Calculated properties

We ran optB88-vdW//rev-vdW-DF2 on the reaction Ni(dmap)2* → Ni(CH3N(CH3)CH2C(CH3)O)(dmap)* + H* on Al/Ni-terminated NiAl(110) precovered with 11.0 H per nm² (1.64 nm² cell, dmap: 1-dimethylamino-2-propoxide) (remark: the same calculation in rev-vdW-DF2 missed its lab check on clean surfaces' barriers; the saddle has no imaginary mode on a rigid slab; any barrier to entering the layer is left out) and found that its transition-state energy relative to the gas-phase reactant is -0.66 eV.